With DFT-r2SCAN, we obtain for Rb5Tl3O in Cmcm a mean atoms-in-molecules (AIM) charge on Rb of 0.71 e, a mean atoms-in-molecules (AIM) charge on Tl of -0.67 e and a mean atoms-in-molecules (AIM) charge on O of -1.51 e. Calculations on AgIn$_{2}$GaSn in P4/nmm with DFT-r2SCAN yield a formation energy from the elements of 0.10 eV per atom.